C on Si's site near the interface of SiO2 on Si0.75Ge0.25(001) strained to Si, 1.1 Å into the amorphous SiO2 from interface 1, at a site bonded to 4 O, Fermi level at the VBM of Si0.75Ge0.25, against graphite and Si; HSE06 (remark: one site in one model; not checked against measurements); E^f (q = 0) 7.15 eV